Calculated properties

1. TiSi (Cmmm), -1% uniaxial strain along [001]: DFT (PBE) density of electronic states g(E) within roughly 0.2 eV on either side of the Fermi level 0.541 states/eV per atom
2. tetragonal PdPb₂ intermetallic (I4/mcm, tetragonal), +3% [001] uniaxial strain, lateral dimensions fixed: DFT (PBEsol) density of electronic states g(E) within roughly 0.2 eV on either side of the Fermi level 0.537 states/eV per atom
3. Ti4VN5 (R-3m): TPSS density of electronic states g(E) within roughly 0.2 eV on either side of the Fermi level 0.444 states/eV per atom
4. cubic ZrHg₃ intermetallic (Pm-3m, cubic): r2SCAN+rVV10 density of electronic states g(E) within roughly 0.2 eV on either side of the Fermi level 0.814 states/eV per atom, average electron speed at the Fermi level 4.011 10⁵ m/s, shear modulus (VRH average) 28.99 GPa, aggregate Young's modulus Y (VRH) 79.33 GPa, second-order elastic constant C11 118.2 GPa, second-order elastic constant C12 91.33 GPa
5. rhombohedral ruthenium nickel silicide RuNiSi₄ (R-3m, rhombohedral), at 6 gigapascals: RPBE density of electronic states g(E) within roughly 0.2 eV on either side of the Fermi level 0.336 states/eV per atom
6. CuGeSSe (Pm): LAK density of electronic states g(E) within roughly 0.2 eV on either side of the Fermi level 0.416 states/eV per atom
7. hexagonal AgAl₄ intermetallic (P-6m2, hexagonal), +1% (11-20) biaxial strain: revPBE density of electronic states g(E) within roughly 0.2 eV on either side of the Fermi level 0.364 states/eV per atom
8. HfSTe (P3m1), -2% uniaxial strain along [11-20]: PBE+D3(BJ) density of electronic states g(E) within roughly 0.2 eV on either side of the Fermi level 0.256 states/eV per atom, average electron speed at the Fermi level 4.205 10⁵ m/s, strain energy Es 2.799 meV/atom, uniaxial stress σ (positive in tension) -1.662 GPa
9. orthorhombic ordered Hf₀.₅Ti₀.₅Si (Pmn2₁, orthorhombic), +1% [100] uniaxial strain: WC density of electronic states g(E) within roughly 0.2 eV on either side of the Fermi level 0.265 states/eV per atom
10. rhombohedral STaTe (R3m, rhombohedral): r2SCAN+rVV10 density of electronic states g(E) within roughly 0.2 eV on either side of the Fermi level 0.925 states/eV per atom, average electron speed at the Fermi level 2.184 10⁵ m/s
11. La2FeAlO6 (P4/mmm), at 20 GPa: DFT (r2SCAN) density of electronic states g(E) within roughly 0.2 eV on either side of the Fermi level 0.220 states/eV per atom, DOS spin polarization near EF -55.48 %
12. delta-AuSn (P6₃/mmc, hexagonal): optB86b-vdW density of electronic states g(E) within roughly 0.2 eV on either side of the Fermi level 0.327 states/eV per atom, average electron speed at the Fermi level 11.40 10⁵ m/s
13. NbMoS3Se (P3m1), at 6 GPa: PBE+D3(BJ) density of electronic states g(E) within roughly 0.2 eV on either side of the Fermi level 0.422 states/eV per atom
14. monoclinic GePt₃Si₃Zr (Pm, monoclinic): PW91 density of electronic states g(E) within roughly 0.2 eV on either side of the Fermi level 0.443 states/eV per atom
15. cubic RhAl intermetallic (Pm-3m, cubic), in the NiAl lattice: DFT (PBE) density of electronic states g(E) within roughly 0.2 eV on either side of the Fermi level 0.221 states/eV per atom, average electron speed at the Fermi level 6.456 10⁵ m/s, shear modulus (VRH average) 135.9 GPa, aggregate Young's modulus Y (VRH) 356.2 GPa, second-order elastic constant C11 454.1 GPa, second-order elastic constant C12 243.9 GPa
16. tetragonal O₂PbSeSn (P4/mmm, tetragonal): r2SCAN+rVV10 density of electronic states g(E) within roughly 0.2 eV on either side of the Fermi level 0.048 states/eV per atom
17. tetragonal MnFeNi₆ intermetallic (P4/mmm, tetragonal): DFT-LDA density of electronic states g(E) within roughly 0.2 eV on either side of the Fermi level 0.867 states/eV per atom, DOS spin polarization near EF -28.30 %, highest spin moment of any atom 3.164 μ_B
18. hexagonal ScAuGa intermetallic (P6₃mc, hexagonal), +1.6% (0001) biaxial strain: DFT (PBE) density of electronic states g(E) within roughly 0.2 eV on either side of the Fermi level 0.700 states/eV per atom, strain energy Es 5.748 meV/atom, ⟨σ∥⟩ (tension positive) 3.048 GPa
19. tetragonal silver scandium telluride AgScTe₂ (P4/mmm, tetragonal), at 1 gigapascals: MS2 density of electronic states g(E) within roughly 0.2 eV on either side of the Fermi level 0.377 states/eV per atom
20. orthorhombic Fe₃Ni₅ intermetallic (Pmm2, orthorhombic), -0.5% (001) biaxial strain: DFT (PBE) density of electronic states g(E) within roughly 0.2 eV on either side of the Fermi level 0.980 states/eV per atom, DOS spin polarization near EF -64.31 %, highest spin moment of any atom 2.657 μ_B, strain energy Es 0.707 meV/atom, ⟨σ∥⟩ (tension positive) -1.734 GPa
21. monoclinic platinum iridium germanide PtIr₃Ge₄ (Pm, monoclinic): PW91 density of electronic states g(E) within roughly 0.2 eV on either side of the Fermi level 0.333 states/eV per atom
22. cubic nickel lead carbide NiPbC (F-43m, cubic): RPBE density of electronic states g(E) within roughly 0.2 eV on either side of the Fermi level 0.544 states/eV per atom, average electron speed at the Fermi level 5.363 10⁵ m/s
23. rhombohedral AsBiLuY (R3m, rhombohedral): WC density of electronic states g(E) within roughly 0.2 eV on either side of the Fermi level 0.186 states/eV per atom, average electron speed at the Fermi level 6.658 10⁵ m/s
24. tetragonal rubidium gallium copper arsenide RbGaCuAs₂ (P-4m2, tetragonal), at 8 gigapascals: rSCAN (remark: doubtful) density of electronic states g(E) within roughly 0.2 eV on either side of the Fermi level 0.183 states/eV per atom
25. trigonal NiAuCu₂In₂ intermetallic (P3m1, trigonal): DFT (PBE) density of electronic states g(E) within roughly 0.2 eV on either side of the Fermi level 0.292 states/eV per atom
26. B2 AgF, +1% (001) biaxial strain: DFT (PBE) (remark: doubtful) density of electronic states g(E) within roughly 0.2 eV on either side of the Fermi level 0.113 states/eV per atom
27. NbWS2Se2 (P-6m2): RPBE density of electronic states g(E) within roughly 0.2 eV on either side of the Fermi level 0.493 states/eV per atom
28. orthorhombic GeSiV (F222, orthorhombic), +0.8% (010) biaxial strain: DFT-LDA density of electronic states g(E) within roughly 0.2 eV on either side of the Fermi level 0.627 states/eV per atom, strain energy Es 2.320 meV/atom, ⟨σ∥⟩ (tension positive) 3.420 GPa
29. Al2NP (P-4m2), on the lattice of Ga2NP: DFT-LDA (remark: doubtful) density of electronic states g(E) within roughly 0.2 eV on either side of the Fermi level 0.093 states/eV per atom
30. TiVFe2 (P4/mmm): DFT (PBEsol) density of electronic states g(E) within roughly 0.2 eV on either side of the Fermi level 0.941 states/eV per atom, average electron speed at the Fermi level 2.492 10⁵ m/s, DOS spin polarization near EF 58.54 %, highest spin moment of any atom 0.511 μ_B
31. CoZnO2 (P3m1): PW91 (remark: not the ground state; doubtful: the average over energy may be far from the value at the Fermi level itself, and can even change the other way) density of electronic states g(E) within roughly 0.2 eV on either side of the Fermi level 0.406 states/eV per atom
32. TiNbCo4 (F-43m): DFT (PBE) density of electronic states g(E) within roughly 0.2 eV on either side of the Fermi level 1.460 states/eV per atom